Simulation summary

Calculations on a substitutional Ag impurity at the Si site in 4H-silicon carbide (Wyckoff site 2b, coordination number 4 with C ligands, mean distance 1.89 Å, optimal growth conditions for this dopant, elemental-referenced chemical potentials 0 eV (Ag) and -0.59 eV (Si)) with r2SCAN with HSE06 band edges (remark: not converged with the cell's size; an unsure finite-size correction; not checked against measurements) yield a formation energy E$_{f}$ of the defect with charge -3 for a Fermi level at the top of the valence band of 12.81 eV.